Computed values

With DFT (r2SCAN), we obtain for Ni at the coincidence interface of Mo(110) with Ti(0001) (one solute atom per 1.05 nm², matched at 15:14 surface cells, rotated by 0.4°, Ti strained by 1.4% and -0.6%) (remark: not checked against measurements; an idealized interface, with no sites tried inside the Ti; the partner has distorted; may depend strongly on the coverage; the host has moments that may be an artifact) a free-surface segregation energy from a substitutional site in bulk Mo (negative if bound) (solute on the Ti fracture surface) of -0.72 eV.

With TASK, we obtain for interstitial-type O defect near the interface of a monoclinic HfO₂(001) layer on non-crystalline SiO₂ (0.1 Å into the amorphous SiO2 from interface 2, bonded to 2 Si at charge 0, bonded to 2 Si at charge -2) (remark: one site in one model; a metastable level in HSE06; the defect moves or rebonds away from this site; its depth differs with its charge; the same calculation in HSE06 missed its lab check) a transition level above valence band of monoclinic HfO2 (0/-1) of 1.04 eV.

With optB86b-vdW on r²SCAN geometries, we obtain for dissolved Ir in WSi2 (I4/mmm) (rich limits set by the pure elements or spontaneous vacancies, ignoring other compounds) (remark: the same calculation in r2SCAN missed its lab check; may not be converged with the cell's size; this route is in doubt) an equilibrium activation energy of diffusion by W vacancies, from its most stable site (W-rich) of 8.92 eV, an equilibrium activation energy of diffusion by Si vacancies, from its most stable site (W-rich) of 2.63 eV, an equilibrium activation energy of diffusion by W vacancies, from its most stable site (Si-rich) of 8.00 eV and an equilibrium activation energy of diffusion by Si vacancies, from its most stable site (Si-rich) of 4.47 eV.

Calculations on Pt₃Ge₂ (Cmcm) with DFT (r2SCAN) (remark: not checked against measurements; the lattice has imaginary phonons at 295 K in one or more functionals) yield a share of the Fermi surface area (open sheets) of 93 %, a share of the Fermi surface area (closed electron pockets) of 5 % and a share of the Fermi surface area (closed hole pockets) of 2 %.

Calculations on a Co atom (in C12H10Co2O6; bonded to 6 C) of reacted dicobalt hexacarbonyl tert-butylacetylene (rearranged) on bare AlN (101̄0) substrate (coverage 0.59 per nm²) with r²SCAN ΔSCF on r²SCAN+rVV10 geometries (remark: not checked against measurements; other products may be lower; less sure for a transition metal in a compound) yield an initial-state part of the Co 2p3/2 shift (relative to Co bonded to 5 C and Co in gaseous CCTBA) of 0.09 eV.

With rev-vdW-DF2//r²SCAN+rVV10, we obtain for the reaction TiCl4 → TiCl3* + Cl* (dissociative adsorption) on bare anatase TiO₂(101) (1.16 nm² cell) (remark: r2SCAN+rVV10 missed its lab check on barriers) an activation barrier (from the adsorbed state) of 0.23 eV, a transition-state energy (relative to the separated reactants) of -1.14 eV, a reverse barrier of 0.25 eV and an overall barrier (largest rise from any state to a later one) of 0.23 eV.

Calculations on indium substituting for silicon near the interface of amorphous SiO₂ on amorphous InGaZnO₄ (0.2 Å into the amorphous SiO2 from interface 1, at a site bonded to 4 O) with hybrid DFT (HSE06) (remark: one site in one model; involves a charge at which the stack's own anions bond to each other; a charge may be bound only by the small cell; this method missed its lab check) yield an effective correlation energy U (charge 0) of 0.86 eV.

Calculations on a surface Si atom (bonded to 3 Co and 2 Si, and to Si of the adsorbate; level with the adsorbate-free surface's top heavy atom) beside reacted SiBr4 (split into Br2Si (on Co and Si) and 2 × Br (on Co and Si)) on CoSi₂(111) without adsorbates, its outer trilayer consisting of one Co plane between two Si planes (coverage 0.91 per nm²) with PBEsol ΔSCF on r²SCAN+rVV10 geometries (remark: its lab check passed, but had no case like this; other products may be lower) yield a core-level Si 2p3/2 binding energy (from the Fermi level, calibrated to one measured line) of 99.08 eV and a core-level Si 2p3/2 binding-energy shift (relative to the substrate's own line) of -0.50 eV.

With HSE06-D3(BJ)//r²SCAN+rVV10 with a CCSD(T) cluster correction, we obtain for the etch step (*O)2Si(OH)2 + H2O(g) + H2O(g) → (*O)Si(OH)3 + *OH + H2O(g) (H2O breaking the Si-O back bond, with a second H2O as the proton's relay; once the site has reacted with 1 H2O) on low-cristobalite SiO₂(101) with 4.9 NH₂ per square nanometre (1.63 nm² cell) (remark: not checked against measurements; a better way to the gas may need less; the surface is metastable, as it has a lower form) a desorption energy of the gaseous product of 0.69 eV.

With DFT (r2SCAN), we obtain for an O atom (bonded to 3 Ga; 3.76 Å from the defect) at an O vacancy (charge +2; the missing O was bonded to 3 Ga; nearest metals Ga at 1.7 Å, Ga at 2.1 Å, Ga at 2.8 Å, Ga at 3.1 Å and Ga at 3.6 Å) in amorphous Ga₂O₃ (a-Ga₂O₃) (remark: not checked against measurements; a learned potential made the glass; includes a lasting rearrangement of the glass; without the cell's charged background, about 0.2 eV higher per unit of positive charge; with the core hole its sign may differ) an initial-state O 1s binding-energy shift (relative to its element's mean in the defect-free film) of 0.20 eV and an initial-state O 1s binding-energy shift (relative to the same atom without the defect) of 0.25 eV.

Calculations on the reaction Sc(N2H4)* + 3 F* → Sc vacancy + ScF3(N2H4)(g) at a top Sc atom (originally bonded to 5 F) on ScF₃(100) at its fivefold site (1.62 nm² cell) with r²SCAN+rVV10 (remark: not checked against measurements; includes a rearrangement of the surface; the vacancy's form may be peculiar to r2SCAN+rVV10) yield a desorption energy of the etch product of 5.93 eV.

Calculations on a magnesium dopant on a hafnium site next to a magnesium dopant on a hafnium site in monoclinic hafnium oxide (P2₁/c) (charge -2) with DFT (r2SCAN) yield a Bader charge of Hf (one atom 4.4 Å from the defect's centre) of 2.64 e.